Computed values

amorphous InZnO_x (In/Zn = 2/1), In atom (bonded to 6 O at 2.12 to 2.30 Å) (the lower in coupling of 2 such), defect-free, melt-quenched sample 8 | r2SCAN with semicore states (remark: such values missed their lab check, which had only other elements; a learned potential made the glass) | C_Q (e²qQ/h) of ¹¹⁵In: 39 MHz
amorphous In-Ga oxide (In:Ga = 2:1), In atom (bonded to 5 O; 3.43 Å from the defect) at an O vacancy holding one H (charge -1; as H on metal; the missing O was bonded to 2 In and 1 Ga; nearest metals In at 1.9 Å, In at 2.0 Å, Ga at 2.8 Å, In at 3.4 Å and In at 3.4 Å) | r2SCAN meta-GGA (remark: such values missed their lab check, which had only other elements; a learned potential made the glass; it may ionize in a larger cell; metals trap two of the electrons, and in HSE06 such forms are almost never as stable as charge +1; includes a lasting rearrangement of the glass) | C_Q (e²qQ/h) of ¹¹⁵In: -270 MHz | asymmetry parameter η of the electric field gradient tensor: 0.35